When delafossite CuAlO<sub>2</sub> [R-3m] is calculated with r2SCAN, the computed band gap is 2.2 eV. When Ga1 Na1 P1 [C2/m] is calculated with HSE06, the computed band gap is 0.7 eV. We ran r2SCAN on Mn3 Ni12 Sb1 [Im-3m] and found that its computed band gap is 0.0 eV. When Ge2 O6 Sn1 [C2/c] is calculated with HSE06, the computed band gap is 4.2 eV.